Simulation summary

According to DFT-LDA, rock salt Al0.75Sc0.25N with Hf on 8.33% of the cation sites and C on 8.33% of the anion sites (stress-free, one quasi-random Al32Sc12Hf4C4N44 cell) (remark: not checked against measurements) has a cell parameter a of 4.203 Å.